formula; case; functional; ⁷⁵As nuclear quadrupole coupling constant [MHz]; asymmetry of the EFG tensor; site spin magnetisation (Voronoi-cell integration) [electrons]; net s-electron spin within the atom's projector augmented-wave sphere [electrons]; integrated p spin density inside the atomic PAW sphere [electrons]; atomic d spin population ρd (PAW sphere) [electrons]
zinc blende GaAs; O_As-Ga_As complex, charge 0, spin 1/2, about C1 symmetry, nucleus: As with 4 Ga at 2.46 to 2.52 Å, 3.77 Å from the atom with the most spin; HSE06 hybrid DFT; 30.1; 0.62; 0.076; 0.004; 0.039; 0.001